Simulation summary

compound & symmetry & method & theoretical direct band gap [eV] \\
\hline
orthorhombic InN$_{3}$ScY & Pmmn & HISS & 2.929 \\